Computed values

Calculations on Be_i in amorphous Zr₄₁Si₁₁N₄₈ (geometry-optimized from the largest cavities, site average) with r2SCAN (remark: a learned potential made the glass) yield a magnetic moment of Be at rest (not at a saddle point) of 0 μ_B and a shortest interatomic distance from Be after relaxation of 1.66 Å.